With DFT-PBEsol, we obtain for the orthorhombic Ti2NbVO8 (100) surface (space group Imm2, #44) (9.8 Å thick layer) a surface energy of 0.81 J/m2. Calculations on the tetragonal Au3Ag (100) surface (space group I4/mmm, #139) (8.1 Å thick layer) with PET-MAD-S 1.6 (machine-learned potential) yield a surface energy of 1.04 J/m2. Calculations on the (11-20) surface of MgPbSnSe3 (space group P3m1) (8.3 Å film) with DFT-r2SCAN yield a surface energy of 0.24 J/m2. With DFT-HSE06, we obtain for the hexagonal TiPtGa (11-20) surface (space group P63/mmc, #194) (8.7 Å thick layer) (remark: doubtful: it includes the strain energy of another functional's geometry) a surface energy of 1.97 J/m2. Calculations on the (100) surface of Ca6AuAg (space group I4/mmm) (13.0 Å film) with vdW-DF2 (remark: doubtful: it includes the strain energy of another functional's geometry) yield a surface energy of 0.46 J/m2. With WC, we obtain for the (001) surface of RuPt2 (space group I4/mmm) (17.5 Å film) (remark: doubtful: it includes the strain energy of another functional's geometry) a surface energy of 1.91 J/m2. With PET-MAD-S 1.6 (machine-learned potential), we obtain for the (11-20) surface of AuCuSnBi (space group P3m1) (8.7 Å film) a surface energy of 0.69 J/m2. Calculations on the rhombohedral RhPt (10-11) surface (space group R-3m, #166) (7.0 Å thick layer) with r2SCAN+SOC (remark: doubtful: it includes the strain energy of another functional's geometry) yield a surface energy of 2.15 J/m2. Calculations on the (010) surface of SrH2PbO2Br2 (space group Cm) (8.1 Å film) with DFT-PBEsol yield a surface energy of 0.41 J/m2. Calculations on the tetragonal La2Rh2In (100) surface (space group P4/mbm, #127) (11.4 Å thick layer) with DFT-PBEsol yield a surface energy of 1.18 J/m2. With PET-OMAD-S (machine-learned potential), we obtain for the tetragonal ScPtPdZn (100) surface (space group I-4m2, #119) (6.1 Å thick layer) a surface energy of 1.58 J/m2. With DFT-HSE06, we obtain for the hexagonal Ca3SeC3 (11-20) surface (space group P-6m2, #187) (6.1 Å thick layer) a surface energy of 0.94 J/m2. With DFT-r2SCAN, we obtain for the rhombohedral MgSc2Hf (10-10) surface (space group R-3m, #166) (5.5 Å thick layer) a surface energy of 1.36 J/m2. With DFT-r2SCAN, we obtain for the hexagonal ZrNiCuAl (11-20) surface (space group P-6m2, #187) (4.1 Å thick layer) a surface energy of 1.98 J/m2. Calculations on the tetragonal Sc2SbTe (110) surface (space group P4/mmm, #123) (5.8 Å thick layer) with DFT (LDA) (remark: doubtful: it includes the strain energy of another functional's geometry) yield a surface energy of 0.62 J/m2. With CHGNet 0.3.0 (machine-learned potential), we obtain for the (110) surface of Ir8Co (space group I4/mmm) (11.4 Å film) a surface energy of 1.95 J/m2. With DFT-r2SCAN, we obtain for the (11-20) surface of KN3 (space group R-3m) (4.1 Å film) a surface energy of 0.17 J/m2. Calculations on the trigonal Nb10Ge7 (11-20) surface (space group P-31m, #162) (7.8 Å thick layer) with DFT-PBEsol yield a surface energy of 2.35 J/m2. Calculations on the (001) surface of Ru2Si (space group C2/m) (16.2 Å film) with DFT-r2SCAN yield a surface energy of 2.58 J/m2. Calculations on the monoclinic Zn3Se2Te (010) surface (space group Cc, #9) (12.3 Å thick layer) with Stillinger-Weber (force field) yield a surface energy of 0.83 J/m2. With DFT-HSE06, we obtain for the (001) surface of Co8Au (space group I4/mmm) (5.3 Å film) (remark: doubtful: it includes the strain energy of another functional's geometry) a surface energy of 1.50 J/m2. With r2SCAN+rVV10, we obtain for the tetragonal SrAg2GeSi (100) surface (space group I4mm, #107) (8.7 Å thick layer) a surface energy of 1.18 J/m2. With DFT-PBEsol, we obtain for the trigonal TiVMo2N4 (11-20) surface (space group P3m1, #156) (5.6 Å thick layer) a surface energy of 2.70 J/m2. Calculations on the orthorhombic ScZnSn (010) surface (space group Pnma, #62) (6.4 Å thick layer) with DFT-r2SCAN yield a surface energy of 1.06 J/m2.